Calculated properties

HSE06 hybrid DFT run on rhombohedral PbHg4Te5 (#166) (remark: doubtful: it includes the strain energy of another functional's geometry) finished: ΔHf = -0.1 eV/atom
HSE06+D3 run on rhombohedral carbonyl sulfide (#160) finished: computed direct gap Eg,dir = 6.372 eV
GGA-PBEsol run on tetragonal SnIn7Ba2 (#115) finished: average volume per atom = 30 Å^3/atom
r2SCAN+rVV10 run on orthorhombic CuRh2Pd2 (#63) finished: electronic DOS in a window of about ±0.2 eV centered on the Fermi energy = 1.522 states/eV per atom
PET-OMAD-S (machine-learned potential) run on Nb3HfO8 (Pmmm), +2% uniaxial strain along [100] finished: energy difference ΔE with respect to the unstrained lattice = 3.110 meV per atom, applied uniaxial stress (σ > 0 for tension) = 4.183 GPa
RPA@r2SCAN run on zinc blende ZnSe (#216), started as R3m finished: ΔHf = -0.9 eV/atom [expt.: formation enthalpy = -164.54 kJ/mol (298 K)]
GGA-PBEsol run on tetragonal strontium lanthanum aluminate (#107) finished: softest optical mode frequency at q = 0 (negative if unstable) = 119.1 cm⁻¹, average high-frequency dielectric constant = 4.367, directionally averaged long-wavelength refractive index = 2.090, double refraction (ne − no) = 0.023 [expt.: SrLaAlO4 (I4/mmm): refractive index = 1.9663 (at 589 nm, middle principal value); SrLaAlO4 (tetragonal, I4/mmm): electronic permittivity = 4.2 (along a, infrared reflectance)]
rev-vdW-DF2 run on orthorhombic GaInS3 (#36), +1% uniaxial strain along [001], other dimensions held finished: me* = 0.18 m_0